{"formula": "the reaction H2O2* → OOH* + H* on Rh(111) precovered with 1.9 (EtCp) per nm²", "case": "1.57 nm² cell", "xc": "r²SCAN+rVV10//rev-vdW-DF2", "remark": "the same calculation in rev-vdW-DF2 missed its lab check on clean surfaces' barriers; the slab's lower magnetic state isn't used; a reactant or product has no intact minimum", "intrinsic activation energy of the surface step, from the adsorbed reactant [eV]": 0.53}
{"formula": "ring opening of adsorbed cyclo[CCHCHCHCH] to adsorbed CHCHCHCCH on Al-terminated NiAl(100)", "xc": "r²SCAN+rVV10//rev-vdW-DF2", "remark": "the same calculation in rev-vdW-DF2 missed its lab check", "intrinsic activation energy of the surface step, from the adsorbed reactant [eV]": 1.61}